Calculations on WHfS4 (C2/m) with rSCAN (remark: doubtful: it includes the strain energy of another functional's geometry) yield a formation energy of -1.12 eV/atom.
With DFT-LDA, we obtain for a selenium-on-antimony substitution (SeSb) (next to 4 Ga) in ordered Ga₀.₆Al₀.₄P₀.₆Sb₀.₄ (R3m) (site fraction 1/8) a density of states within about 0.4 eV of the Fermi level of 0.156 states/eV per atom.
With MACE-MPA-0+D3(BJ) (machine-learned potential), we obtain for BeLiNaGeSe₄ (I4̄) a formation energy of -0.79 eV/atom.
Calculations on CaPdAl2Ge (Fmm2) with rMS-RPBEl yield a density of states within about 0.4 eV of the Fermi level of 0.261 states/eV per atom.
Calculations on neutral interstitial scandium (Scᵢ) in Sc₃As₂Te (I4/mmm) (supercell size: 30 atoms, reference: pure elements) with BEEF-vdW (remark: doubtful: it includes the strain energy of another functional's geometry) yield a formation energy of 3.43 eV.
Calculations on Sc substituting for Nb (site 2 of 2) in NbSe2 (P63/mmc) (1 in 12) with r2SCAN+SOC (remark: doubtful: it includes the strain energy of another functional's geometry) yield a substitution energy of -0.81 eV.
Calculations on a vanadium-on-niobium substitution in SnNbK₂O₆ (Fm3̄m) (site fraction 1/4) with r²SCAN yield a lattice constant a of 8.039 Å, a mean distance from the doped site to its 6 nearest neighbours of 1.876 Å and a change in volume per atom of -1.619 %.
Calculations on Zn₂Rh₃Zr (P3̄m1) with PET-MAD-S 1.6 (machine-learned potential) yield a shear modulus (Hill average) of 73.15 GPa, a Young's modulus (Hill average) of 192.8 GPa, an elastic constant C11 of 284.2 GPa, an elastic constant C12 of 130.9 GPa, an elastic constant C13 of 117.0 GPa and an elastic constant C33 of 290.4 GPa.